Simulation summary

spin-polarized r2SCAN+rVV10 on geometries relaxed without spin predicts that a shorted capacitor of wurtzite Ga0.67Sc0.33N (0001) between Hf(0001) electrodes (8 cation planes thick, ordered alloy with zigzag chains of the rarer cation, hcp Hf strained to fit the film, single domain) (remark: the same calculation in r2SCAN+rVV10 missed its lab check; an interface reacted; rough, as the potential in the film isn't linear; includes any change in the interface's bonding) has an electron barrier change ΔΦ_n upon polarization switching (away from the electrode minus toward it) of -0.48 eV. dielectric-dependent r2SCAN hybrid on r2SCAN geometries predicts that O on Sb's site at the Sb core of the 30° Shockley partial in AlSb (F-43m) (Burgers vector 1/6⟨112⟩, line along ⟨110⟩, glide plane (111), core structure: glide set, with its core atoms paired along the line, one defect per 17.5 Å of line) (remark: the same calculation in r2SCAN missed its lab check in Si; includes the potential of a charged line, which depends on the cell) has a binding energy to the dislocation in charge state -1 (positive = attractive) of 2.01 eV. a collision-limit estimate on CCSD(T)//PBE0-D3(BJ) predicts that the gas-phase reaction Ru(allyl)2(CO)2 → Ru(allyl)(CO)2 + allyl (remark: not checked against measurements; the program warned about an electronic state) has a log10 of the upper-bound first-order rate constant (s⁻¹) in the high-pressure limit at 400 °C of 0.3. rev-vdW-DF2 predicts that Sn_4/SiO2(101) (α-cristobalite, 2.4 OSiMe3 nm⁻², 2.4 OH nm⁻²) (lowest-energy structure found, unreacted with the surface) (remark: the same calculation in r2SCAN+rVV10 missed its lab check; may include a change of the surface itself; the program warned about an electronic state) has a per-atom atomization energy of the supported cluster, to free atoms and the bare surface of 2.41 eV. harmonic transition-state theory on optB88-vdW//rev-vdW-DF2 gives the reaction AlH3(N(CH3)3)* → AlH2(N(CH3)3)* + H* on Ir(111) precovered with 2.5 Me-amd per nm² (1.61 nm² cell, Me-amd: N,N'-dimethylacetamidinate) (remark: the same calculation in rev-vdW-DF2 missed its lab check on clean surfaces' barriers; it may split as it lands; may be too fast, as any rise to the separated fragments isn't counted) a log10(k_1/s⁻¹), forward step, T = 200 °C of 10.0, a log10(k_1/s⁻¹), forward step, T = 300 °C of 10.7 and a log10(k_1/s⁻¹), forward step, T = 400 °C of 11.1. harmonic transition-state theory on optB88-vdW//rev-vdW-DF2 predicts that the reaction Ru(cod)(CO)3* → Ru(cod)(CO)2* + CO* on Ru(0001) precovered with 10.1 H per nm² (1.59 nm² cell, cod: 1,5-cyclooctadiene) (remark: the same calculation in rev-vdW-DF2 missed its lab check on clean surfaces' barriers; a bond is so stretched that an adsorbate may be little more than its pieces; a ligand is bound by another atom than usual; the search may have missed a lower arrangement of the layer; may be too fast, as any rise to the separated fragments isn't counted) has a log10(k_1/s⁻¹), forward step, T = 200 °C of 12.6, a log10(k_1/s⁻¹), forward step, T = 300 °C of 12.6 and a log10(k_1/s⁻¹), forward step, T = 400 °C of 12.7. r2SCAN+rVV10 gives a shorted capacitor of wurtzite Al0.67Sc0.33N (0001) between Ti-ended TiN(111) electrodes (8 cation planes thick, ordered alloy with zigzag chains of the rarer cation, rock-salt TiN strained to fit the film, abrupt single-domain model, with Mo in place of the metal of the electrode's first plane at its top interface, polarized away from the top interface, at the interface that the polarization points toward) (remark: not checked against measurements; the electrode is strained by up to 5.6%; an electrode reconstructed) an areal number density of film Sc to electrode Ti contacts of 25.3 per nm², a minimum distance between Sc in the film and Ti in the electrode of 2.78 Å, an average Sc(film)–Ti(electrode) contact distance of 3.66 Å, an areal number density of film Al to electrode Ti contacts of 21.7 per nm², a minimum distance between Al in the film and Ti in the electrode of 2.95 Å and an average Al(film)–Ti(electrode) contact distance of 2.98 Å. LAK with a full core hole on r2SCAN geometries gives an O atom (neighbours Ga at 1.81 Å (which has 4 O), Ga at 1.90 Å (5 O), In at 2.08 Å (5 O)) in In-Ga-O in the amorphous phase (In:Ga at. ratio 1:2) (non-defective cell, melt-quench realization 8, spectrum broadened by 1 eV, photon energies calibrated using the experimental ZnO peak) (remark: not checked against measurements; a learned potential made the glass) an O K-edge XANES peak height (absolute cross section, peak 1 of 3) of 1.13 Mb, an oxygen K-edge photoabsorption cross section at peak 2 of 3 of 0.92 Mb and a peak absorption cross section σ_peak at the oxygen K edge (3rd peak out of 3) of 0.63 Mb. r²SCAN predicts that substitutional Mn on an Si site at the coincidence interface between tetragonal MoSi2(110) and Si-terminated cubic 3C-SiC(111) (on the most loosely packed Si site, 0.71 nm²/solute, 4:9 matched surface cells, rotated 0.1°, SiC strained by -2%/-2.3%) (remark: not checked against measurements; an idealized interface, with no sites tried inside the SiC) has a segregation energy relative to a substitutional site in bulk MoSi2 (negative = favorable segregation) of -0.55 eV. HSE06 on r2SCAN geometries predicts that an O atom (neighbours Ga at 1.85 Å (which has 4 O), In at 2.13 Å (3 O), In at 2.14 Å (5 O); 3.47 Å from the defect) at an O vacancy holding one H (charge 0; as H on metal; the missing O was bonded to 2 In and 1 Ga; nearest metals Ga at 1.8 Å, In at 2.4 Å, In at 2.5 Å, Ga at 3.1 Å and Zn at 3.2 Å) in a-InGaZnO (In:Ga:Zn = 3:1:2) (remark: a learned potential made the glass; it may ionize in a larger cell; this form is never the stable one in HSE06) has an atomic s spin population ρ_s in the PAW sphere of 0.012 electrons and an atomic p spin population (PAW sphere) of 0.047 electrons. transition-state theory with Eckart tunneling on PBE0-D3(BJ)//ωB97X-D3(BJ) gives the vapor-phase ligand metathesis of PtF6 with SiH2Cl2 giving PtClF5 and SiH2ClF (remark: not checked against measurements; in ωB97M-V at 300 °C it's limited by collisions, so only an upper bound; a lower saddle may exist; overstated, as the saddle lies below the reactants; strong spin-orbit coupling is left out) a decadic logarithm of the reaction rate constant in cm³ per molecule per second at 100 °C in the high-pressure limit of -9.8, a decadic logarithm of the reaction rate constant in cm³ per molecule per second at 200 °C in the high-pressure limit of -10.3, a decadic logarithm of the reaction rate constant in cm³ per molecule per second at 300 °C in the high-pressure limit of -10.8 and a decadic logarithm of the reaction rate constant in cm³ per molecule per second at 400 °C in the high-pressure limit of -11.1. r²SCAN gives S on As's site next to a vacancy of Ga in CuAu-I ordered InGaAs2 (P-4m2) (In and Ga in alternate (001) planes (the real alloy is mostly random), charge -2, Cs symmetry, local vibrational mode: the highest of 2, mainly a stretch of Ga-S) a harmonic wavenumber ν̃ of 288 cm^-1, a harmonic wavenumber for a supercell of 64 lattice sites with single-k-point sampling of 291 cm^-1 and a harmonic LVM frequency with the defect's S as S-34 instead of S-32 of 282 cm^-1. RPBE on rescaled r2SCAN geometries predicts that the V_Ta–Cl complex in Ta2AlC (tantalum aluminum carbide) (#194) (3 Al and 1 Ta around the chlorine atom) (remark: not checked against measurements) has a vacancy trapping energy of interstitial chlorine neglecting zero-point energy (positive when trapping is favorable) of 1.62 eV and a Cl–vacancy binding energy (relative to interstitial Cl, positive for attraction, with r2SCAN ZPE correction) of 1.64 eV. rev-vdW-DF2 gives the band of the O-H stretch of hydrogen-bonded OH bonded to two Al (one mode per cell) at the reacting site after the step Ru(dmbd)(CO)3 → Ru(dmbd)(CO)2* + CO (dmbd = 2,3-dimethylbutadiene) on hydroxylated α-Al2O3(0001) surface with 15.3 bridging OH groups per nm² (A_cell = 1.4 nm²) (remark: the product may have lower forms) a mean internuclear distance r of the bonds taking part in the stretch of 0.977 Å. LAK on r2SCAN geometries gives an O atom (bonded to 2 Ga and 1 Zn; 2.65 Å from the defect) at an O vacancy holding one H (charge +1; as H on metal; the missing O was bonded to 2 In and 1 Zn; nearest metals In at 2.0 Å, Zn at 2.1 Å, In at 2.1 Å, Zn at 2.9 Å and Ga at 3.6 Å) in a-InGaZnO (In:Ga:Zn = 2:1:2) (remark: such values missed their lab check; a learned potential made the glass) a NQCC C_Q for ¹⁷O of 5.76 MHz. rev-vdW-DF2 predicts that the reaction Ti(CH3CH(CH3)O)4* → Ti(CH3CH(CH3)O)3* + CH3CH(CH3)O* on Si/Ti-terminated C54-TiSi2(131) (axes a < b < c) (remark: this method missed its lab check; the barrier may be too low, as DFT didn't follow the whole path) has an activation energy (E_a) relative to the adsorbed reactant state of 0.15 eV and a transition-state level on the energy profile, with the gas-phase reactant as zero of -3.59 eV.